Simulation summary

Task: estimate the RPBE result for Hg2AsF (R3m) (remark: doubtful).
Answer: avg. Fermi velocity v_F 4.431 10⁵ m/s

Task: estimate the PBEsol result for FeCo2Pd (P-6m2).
Answer: avg. Fermi velocity v_F 2.415 10⁵ m/s, spin polarisation near the Fermi level -68.37 %, largest local spin magnetic moment μ_spin 2.412 μB, Drude plasma energy ħω_p averaged over directions 5.260 eV, in-plane Drude plasma frequency 5.513 eV and c-axis Drude plasma frequency 4.713 eV

Task: estimate the LDA result for Ga2NSb (P-4m2).
Answer: avg. Fermi velocity v_F 6.249 10⁵ m/s

Task: estimate the LDA result for Se (selenium) (C2/m) (at 0.5 gigapascals).
Answer: avg. Fermi velocity v_F 5.639 10⁵ m/s

Task: estimate the PBE result for PbGaSnH (P3m1).
Answer: avg. Fermi velocity v_F 5.670 10⁵ m/s

Q: What does PBEsol give for ordered RuGe0.5Si0.5 (P4/mmm) (+1% (110) biaxial strain) (remark: doubtful)?
A: The avg. Fermi velocity v_F is 7.612 10⁵ m/s.

Q: What does AM05 give for AgCuAl2 (R3m) (remark: doubtful)?
A: The avg. Fermi velocity v_F is 8.154 10⁵ m/s.

Q: What does optB86b-vdW give for AgInO2 (silver indium oxide) (P4/mmm)?
A: The avg. Fermi velocity v_F is 2.271 10⁵ m/s.

Task: estimate the PBE+D3(BJ) result for In2NP (P-6m2).
Answer: avg. Fermi velocity v_F 2.282 10⁵ m/s

Task: estimate the rSCAN result for GdPtSn2 (P4/mmm) (remark: doubtful).
Answer: avg. Fermi velocity v_F 6.555 10⁵ m/s

Q: What does PBEsol+D3(BJ) give for Au3Cu (Pm-3m)?
A: The avg. Fermi velocity v_F is 9.049 10⁵ m/s.

Task: estimate the PBE result for L12 Ag3Au (Pm-3m) (remark: doubtful).
Answer: avg. Fermi velocity v_F 10.85 10⁵ m/s

Experiment gives CoFe (Pm-3m) an ordered moment of 3.05 μB (ordered CsCl type, for Fe, approximate).
Q: What does PBEsol give for α′-CoFe?
A: The avg. Fermi velocity v_F is 4.009 10⁵ m/s, the spin polarisation near the Fermi level is -55.24 %, the largest local spin magnetic moment μ_spin is 2.766 μB and the total energy with respect to the P2/c structure is -58.59 meV per atom.

Q: What does PBEsol give for Pt2SbAs (P-6m2) (-1% biaxial strain in the (0001) plane) (remark: doubtful)?
A: The avg. Fermi velocity v_F is 6.549 10⁵ m/s and the E(ε) − E(0) is 2.685 meV per atom.

Q: What does PBEsol give for ordered TiSi0.5Ge0.5 (C2/m) (-1% (001) biaxial strain) (remark: doubtful)?
A: The avg. Fermi velocity v_F is 3.718 10⁵ m/s.

Task: estimate the AM05 result for Au3Cd (Pm-3m) (remark: doubtful).
Answer: avg. Fermi velocity v_F 11.03 10⁵ m/s

Task: estimate the PBEsol result for PtCoO2 delafossite (+1% strain applied along the [0001] axis).
Answer: avg. Fermi velocity v_F 6.347 10⁵ m/s, E(ε) − E(0) 1.580 meV per atom and longitudinal stress in uniaxial tension (+) or compression (−) 5.461 GPa

Q: What does LDA give for NiAs-type chromium monotelluride (P63/mmc) (remark: doubtful)?
A: The avg. Fermi velocity v_F is 3.445 10⁵ m/s.

Task: estimate the LAK result for GaAl (C2/m) (+3% biaxial strain in the (001) plane).
Answer: avg. Fermi velocity v_F 13.84 10⁵ m/s

Q: What does RPBE give for Cu3Sn (P-6m2) (remark: doubtful)?
A: The avg. Fermi velocity v_F is 7.982 10⁵ m/s.

Task: estimate the LDA result for ZrSe2 (Fm-3m).
Answer: avg. Fermi velocity v_F 3.458 10⁵ m/s

Q: What does WC give for TiAl (titanium aluminide) (Cmmm) (remark: doubtful)?
A: The avg. Fermi velocity v_F is 3.632 10⁵ m/s.

Task: estimate the revTPSS result for NiAgAl2 (R-3m).
Answer: avg. Fermi velocity v_F 7.476 10⁵ m/s

Q: What does PBE give for hcp Ru (P63/mmc) (remark: doubtful)?
A: The avg. Fermi velocity v_F is 6.573 10⁵ m/s.

Task: estimate the r2SCAN result for 1T-platinum ditelluride (remark: doubtful).
Answer: avg. Fermi velocity v_F 5.897 10⁵ m/s

Task: estimate the PBEsol result for In2AsN (P-4m2) (-1% (001) biaxial strain).
Answer: avg. Fermi velocity v_F 3.072 10⁵ m/s, E(ε) − E(0) 1.241 meV per atom and mean in-plane normal stress in the tension-positive convention -0.894 GPa

Q: What does PBEsol give for ordered Hf0.5Ti0.5Si (Cmmm) (remark: doubtful)?
A: The avg. Fermi velocity v_F is 3.911 10⁵ m/s.

Measurements on Au (Fm-3m) find a shear modulus of 27.6 GPa (polycrystal, wire, torsional vibration), a Young's modulus of 78 GPa (isotropic), a C44 of 42 GPa (fcc), a transverse speed of sound of 1200 m/s (293 K, hard-drawn) and a Debye temperature of 162 K (calorimetric, limit T to 0 K).
Task: estimate the LDA result for Au (gold).
Answer: avg. Fermi velocity v_F 13.47 10⁵ m/s, shear modulus (VRH average) 25.69 GPa, Young's modulus (Voigt–Reuss–Hill average) 73.89 GPa, second-order elastic constant C44 38.60 GPa, transverse acoustic velocity v_T in polycrystalline form 1.139 km s⁻¹ and elastic Debye temperature θ_D 151.5 K

Q: What does PBEsol give for D03 Fe3Ni (at 6 gigapascals)?
A: The avg. Fermi velocity v_F is 1.939 10⁵ m/s, the spin polarisation near the Fermi level is -60.03 % and the largest local spin magnetic moment μ_spin is 2.592 μB.

Task: estimate the PBEsol result for Pd3Rh (Pm-3m) (remark: doubtful).
Answer: avg. Fermi velocity v_F 2.611 10⁵ m/s

Task: estimate the r2SCAN result for ordered Hf0.5Ti0.5N (P-6m2) (fixed HfZrN2 cell) (remark: doubtful).
Answer: avg. Fermi velocity v_F 3.517 10⁵ m/s

Task: estimate the PBEsol+SOC result for ordered In0.5Al0.5 (Pm-3m) (remark: doubtful).
Answer: avg. Fermi velocity v_F 14.26 10⁵ m/s